1. 4H-SiC, interstitial W, μ_tot(q = +3) = 1 μB, μ_tot(q = +2) = 0 μB: HISS (remark: such barriers missed their lab check, and real ones can be far lower) classical barrier to hole trapping by the defect in charge state +2, from configuration-coordinate curves 0.14 eV, Marcus-theory energy barrier to hole capture, initial charge +2 0.10 eV
2. monoclinic HfO2 (P21/c), pair made of La substituting for Hf and a vacant O site, charge 0, spin 1/2, on the O site with 3 Hf at a mean 2.08 Å, about C1 symmetry, nucleus: La with 7 O at 2.23 to 3.13 Å, part of the defect, 3.74 Å from the atom with the most spin: r2SCAN on HSE06 geometries Voronoi atomic spin population ρ 0.203 electrons
3. hydroxylated m-ZrO2(-111) slab carrying 4.5 bridging OH per nm², reaction O-H* + MoO2Cl2 → O-MoO2Cl* + HCl at a full inhibitor layer of acetylacetone (enol) (bound by Hacac + OH* → C5H7O2* + H2O; 3.0 per nm²), less one molecule per cell,, A = 1.33 nm² per cell: r2SCAN+rVV10 (remark: not checked against measurements; from a constrained structure, not a true saddle; the reference layer relaxed to a lower form) apparent activation energy relative to the separated reactants -1.66 eV, transition-state destabilization by the inhibitor (positive if raised), inhibited minus uninhibited surface at their respective best sites 0.51 eV
4. decomposition of surface-bound N2O to surface-bound N2 and oxygen adatom on Ir(111): harmonic transition-state theory on r2SCAN+rVV10//rev-vdW-DF2 (remark: the same calculation in rev-vdW-DF2 missed its lab check on barriers) log10 k_fwd (s⁻¹) at 200 °C 12.7, log10 k_fwd (s⁻¹) at 300 °C 12.8, log10 k_fwd (s⁻¹) at 400 °C 12.9, log10 of the reverse rate constant in s⁻¹ at 300 °C, per site at unit coverages -9.4, log10 of the reaction probability per gas-surface collision at 300 °C 0.0
5. cubic SrTiO3 (Pm-3m), Na substituting for Ti: DD-RSH-CAM dNN(Na–O) at q = +1 2.09 Å, Na off-site displacement, q = +1 0.02 Å, dNN(Na–O) at q = 0 2.02 Å, Na off-site displacement, q = 0 0.22 Å, dNN(Na–O) at q = -3 2.15 Å, Na off-site displacement, q = -3 0.00 Å
6. CH3CH2CH2 adsorbed on Rh(211): RPBE//rev-vdW-DF2 (remark: the same calculation in rev-vdW-DF2 missed its lab check) formation energy ΔEf with respect to gaseous CH4 and H2 2.22 eV
7. gaseous Ga(SiH3)3, name: tris(silyl)gallium: ωB97X-D3(BJ) distance between the central Ga atom and a coordinating Si atom 2.398 Å, smallest angle subtended at gallium by two bonded silicon atoms 119 deg, maximum Si–Ga–Si valence angle 122 deg
8. γ-InSe, interstitial Cl, chemical potentials referenced to the elemental phases: hybrid DFT (HSE06) (remark: a lower state may be missing; not checked against measurements) E_form (EF at midgap) -0.78 eV, most stable charge state with the Fermi level at midgap 1 e, charge-state +1 formation energy (EF at the VB maximum) -1.36 eV, charge-state -1 formation energy (EF at the VB maximum) 0.82 eV
9. Cu substituting for Si at the (114)[1-10] symmetric tilt grain boundary in C11b WSi2, one solute atom per 0.82 nm²: RPBE (remark: not checked against measurements) minimum segregation energy over all sites, relative to a substitutional site in bulk WSi2 (negative if bound) -1.02 eV
10. aqueous-phase scission by HF of the Al–O linkage in the [Al(OH)3–OSi(OH)3]⁻ cluster representing a silicate of aluminum, 3 added explicit waters, c(etchant) = 1 mol/L, via initial addition of the new group to the metal: r2SCAN-D4/SMD//B3LYP-D4 (remark: this method missed its lab check; the metal has fewer neighbors than in many solids, so may react far more easily than its film; the metal may hold too few waters; ωB97M-V's barriers on metals are below measured ones; forms with a further bridge, which can be much lower, were left out) ΔG‡ at 25 °C (maximum rise in G from the reactants or any prior minimum) 54.8 kJ mol⁻¹, log10 of the Eyring rate constant per bond (s⁻¹) at 25 °C and 1 M etchant 3.2
11. Si–O bond cleavage in the aluminum silicate cluster model Si(OH)3–OAl(OH)2(H2O) by F⁻ in aqueous solution, 3 additional explicit waters, etchant concentration 1 mol/L, associative mechanism, alternative to the lowest-energy path located: LC-ωPBE-D3(BJ)/SMD//B3LYP-D4 (remark: this method missed its lab check; the metal has fewer neighbors than in many solids, so may react far more easily than its film; the metal may hold too few waters; forms with a further bridge, which can be much lower, were left out) ΔG‡ at 25 °C (maximum rise in G from the reactants or any prior minimum) 70.5 kJ mol⁻¹
12. aqueous [Ag(C5H7O2)(H2O)2] complex, T-shaped, singlet, ligand bound by 1 C; ligand, in any protonation state: acetylacetonate: ωB97M-V/SMD//B3LYP-D4 with 12 explicit outer waters net IAO charge on the outer-sphere waters -0.05 e
13. hexagonal Ru (P63/mmc), exchange of a solute Cu atom with a neighboring Ru vacancy, jump vector (0.33, 0.67, 0.5) in fractional coordinates, jump length 2.64 Å: DFT (r2SCAN) (remark: not checked against measurements) migration barrier 1.26 eV
14. the gas-phase reaction Al(EtCp)Cl2 → AlCl2 + EtCp: optB88-vdW//PBE0-D3(BJ) (remark: not checked against measurements) ΔrH(298 K) 296.9 kJ mol⁻¹
15. amorphous SiO2 with 4.1 OH per nm², etch step (*O)Si(OH)3 + H2O(g) → *OH + Si(OH)4(g) (H2O breaking the last Si-O back bond; once the site has reacted with 1 H2O), at a site where one Si atom starts bonded to O at 1.61, O at 1.62, O at 1.63, O at 1.64 Å, 1.45 nm² cell: ωB97M-V//r2SCAN+rVV10 (remark: not checked against measurements; one patch of a glass that a learned potential made; one site of one small amorphous model; the surface is metastable, as it has a lower form) reactant adsorption energy before reaction (negative means binding) -0.70 eV, reaction energy from the separated reactants to the separated products 0.84 eV, best-site net reaction energy including product desorption, relative to the separated reactants 0.71 eV, ΔE from separated reactants to adsorbed products, prior to desorption -0.39 eV, product desorption energy 1.22 eV
16. the reaction C2H2* → 2 CH* on Mo(111): r2SCAN+rVV10//rev-vdW-DF2 (remark: the same calculation in rev-vdW-DF2 missed its lab check; the saddle has no imaginary mode on a rigid slab) activation barrier relative to the adsorbed reactant 1.08 eV, TS energy vs. gas-phase reactant -2.70 eV
17. gaseous Si(iPr)F3, name: trifluoro(isopropyl)silane: ωB97M-V//ωB97X-D3(BJ) (remark: the ion is at best metastable) Si 3p weight in the excess-electron MO of the relaxed anion 42 %, Si 3s weight in the excess-electron MO of the relaxed anion 24 %, F 2p weight in the excess-electron MO of the relaxed anion 17 %, proportion of the added electron's orbital lying outside the occupied shells of the free atoms at the optimized anion geometry 9 %, RMS orbital radius of the additional electron in the relaxed negative ion 1.9 Å
18. O2 adsorbed on Al/Co-terminated CoAl(110): RPBE//rev-vdW-DF2 (remark: the same calculation in rev-vdW-DF2 missed its lab check; some starts fell apart, so it may be short-lived) Ead (negative = bound) -1.41 eV, formation energy ΔEf with respect to gaseous H2O and H2 3.31 eV
19. the reaction cyclo[C(CH2)CCHCHCH]* + O* → cyclo[C(CH)CCHCHCH]* + OH* on Pt(111): RPBE//rev-vdW-DF2 energy barrier measured from the isolated adsorbed reactants 1.52 eV
20. aqueous cleavage of the In-N bond of [In(OH)3-NH2]⁻ (a cluster model of InN in an alkali) by F⁻, 3 added explicit waters, c(etchant) = 1 mol/L, via initial addition of the new group to the metal: PBE0-D3(BJ)/SMD//B3LYP-D4 (remark: this method missed its lab check; continuum solvation is poor at so high a charge; includes the metal's uptake of water; the metal may hold too few waters) G_rel of the reactant complex (RC) at 25 °C, with the infinitely separated reactants set to zero -15.5 kJ mol⁻¹, relative Gibbs energy of TS1 (In-F formation, 25 °C, separated reactants taken as zero) 6.5 kJ mol⁻¹, Gibbs free energy of the intermediate (bond intact, new non-water ligand on the metal) relative to the separated reactants at 25 °C -9.5 kJ mol⁻¹, ΔG of TS2 vs. separated reactants (In–N cleavage, 25 °C) 16.1 kJ mol⁻¹, Gibbs free energy change from the separated reactants to the product complex at 25 °C -4.5 kJ mol⁻¹
21. cubic Al (Fm-3m), Co_Al at the ISF on the (111) plane: DFT (r2SCAN) (remark: this method missed its lab check; the reference site may not be converged) change in fault energy per 1% of sites, estimated for a dilute random solid solution 6.1 mJ/m²
22. Zn in place of one Si atom in the top plane of the Mo/Si-terminated tetragonal MoSi2(110) surface: RPBE on rescaled rev-vdW-DF2 geometries (remark: the same calculation in rev-vdW-DF2 missed its lab check on pure metals) ΔE_sub (Zn from Zn(s), Si to Si(s)) 0.24 eV, segregation energy relative to the equivalent site 4.5 Å below the surface (negative if this site is favored) -0.98 eV
23. amorphous Al2O3 with 7.2×10¹⁴ OH/cm², reaction O-H* + WF6 → O-WF5* + HF at a full inhibitor layer of bis(dimethylamino)dimethylsilane (bound by SiMe2(NMe2)2 + H* → SiC4H12N* + C2H7N; 1.8 per nm²), A = 1.11 nm² per cell: r2SCAN+rVV10 (remark: one patch of a glass that a learned potential made; the slab has a lower form) transition-state H–F distance (reacting atoms) 1.11 Å, transition-state W–O distance (reacting atoms) 1.89 Å, transition-state O–H distance (reacting atoms) 1.27 Å, transition-state W–F distance (reacting atoms) 2.18 Å
24. gaseous NF⁺, doublet, cation of: nitrogen monofluoride: ωB97X-D3(BJ) net atomic charge of nitrogen in the Hirshfeld scheme 0.60 e, net atomic charge of fluorine in the Hirshfeld scheme 0.40 e, N Hirshfeld spin population 0.81, F Hirshfeld spin population 0.19
25. non-crystalline In-Ga oxide of metal composition In:Ga = 1:5, O atom (bonded to 4 Ga; 2.54 Å from the defect) at interstitial H (charge +1; as a hydroxyl; nearest metals Ga at 2.4 Å, Ga at 2.5 Å, In at 2.5 Å, Ga at 2.8 Å and Ga at 2.9 Å): DFT (r2SCAN) (remark: not checked against measurements; a learned potential made the glass; without the cell's charged background, about 0.2 eV higher per unit of positive charge; with the core hole its sign may differ) O 1s BE shift (initial state only) vs. mean O BE of the defect-free film 0.34 eV, initial-state contribution to the O 1s binding energy shift, referenced to the same atom with no defect present 0.23 eV
26. InGaZnO4 in the amorphous phase, In atom (bonded to 5 O; 3.51 Å from the defect) at interstitial H (charge -1; as H on metal; nearest metals Ga at 1.6 Å, Ga at 2.1 Å, Zn at 3.3 Å, In at 3.3 Å and Ga at 3.3 Å): DFT (r2SCAN) (remark: such values missed their lab check, which had only other elements; a learned potential made the glass; usually not the lowest form at this charge) C_Q (e²qQ/h) of ¹¹⁵In 274 MHz, quadrupole asymmetry parameter η 0.77
27. 5-layer stack of WS2 in AbA BcB AbA BcB CbC stacking, atomic planes listed from the bottom, A/B/C for anions and a/b/c for cations: rev-vdW-DF2 (remark: not checked against measurements) interlayer distance between the facing atomic planes of layers 1 and 2 from the bottom 3.051 Å, interlayer distance between the facing atomic planes of layers 2 and 3 from the bottom 3.050 Å, interlayer distance between the facing atomic planes of layers 3 and 4 from the bottom 3.050 Å, interlayer distance between the facing atomic planes of layers 4 and 5 from the bottom 3.056 Å
28. amorphous In-Ga-Zn oxide (In:Ga:Zn = 5:1:3), In atom (bonded to 5 O; 2.96 Å from the defect) at an O vacancy (charge 0; the missing O was bonded to 1 Ga and 2 Zn; nearest metals Ga at 1.6 Å, Zn at 1.7 Å, Zn at 1.8 Å, In at 3.0 Å and Ga at 3.4 Å): DFT (r2SCAN) (remark: such values missed their lab check, which had only other elements; a learned potential made the glass) C_Q (e²qQ/h) of ¹¹⁵In 302 MHz, quadrupole asymmetry parameter η 0.15
29. Y-substituted Al0.75Sc0.25N in the rocksalt structure (Y cation-site fraction 2.08%), cell and ions relaxed to zero stress, single Al35Sc12YN48 SQS cell: DFT-PBEsol (remark: the same calculation in r2SCAN+rVV10 missed its lab check) ΔE relative to wurtzite 86.9 meV per formula unit
30. gaseous trimethoxo(pentamethylcyclopentadienyl)titanium (Ti(C5Me5)(OMe)3), C atom (bonded to 3 H and C; one of 5 alike), isolated gas-phase molecule: RPBE ΔSCF on r2SCAN+rVV10 geometries C 1s XPS binding energy on the vacuum scale with single-line experimental calibration 290.28 eV, C 1s binding energy shift relative to C bonded to 4 H in gas-phase CH4 -0.56 eV
31. aqueous [In(NH3)4(H2O)2]³⁺ ion, octahedral, S = 0: B3LYP-D4/C-PCM with no outer waters length of the O–H bond to the most positive H atom 0.972 Å, vibrational ZPE 530.1 kJ mol⁻¹, number of atoms coordinated to In 6
32. amorphous In-Ga-Zn-O (In:Ga:Zn = 1:1:2), Zn atom (bonded to 4 O; 2.52 Å from the defect) at interstitial H (charge +1; as a hydroxyl; nearest metals Zn at 2.2 Å, Zn at 2.5 Å, Zn at 2.5 Å, In at 2.7 Å and Zn at 3.1 Å): LAK on r2SCAN geometries (remark: such values missed their lab check; a learned potential made the glass) ⁶⁷Zn NMR quadrupolar coupling parameter C_Q -10.2 MHz